{"formula": "CsNa2H2F", "sg": "Immm, #71", "xc": "PET-MAD-S 1.6 (machine-learned potential)", "remark": "doubtful: it relaxed to a cell whose proportions differ from the given one's by over 8%", "lowest zone-center optical phonon frequency (negative if imaginary) [cm⁻¹]": 81.65}
{"formula": "CdSnWO6", "sg": "P42nm, #102", "xc": "PET-OMAD-S (machine-learned potential)", "lowest zone-center optical phonon frequency (negative if imaginary) [cm⁻¹]": 63.90}